First-principles data

## NiSiP2 (P-4m2)
DFT (PBEsol) results
density of electronic states g(E) within roughly 0.4 eV on either side of the Fermi level: 0.400 states/eV per atom